Task: estimate the BLYP+U result for tetragonal Cu2ScLuO2Te2 (space group P4mm, no. 99).
Answer: average volume per atom 18.9 Å³ per atom

Q: What does WC give for YNiAs (space group P63/mmc)?
A: The formation enthalpy is -1.12 eV per atom.